Simulation summary

Q: What does r2SCAN+rVV10 give for tetragonal LaFeCoB2 (#119)?
A: The volume is 13 Å³/atom.

Task: estimate the DFT-HSE06 result for a 2D form of hexagonal MnBr2 (#186) (1 layer).
Answer: ionization potential 7.2 eV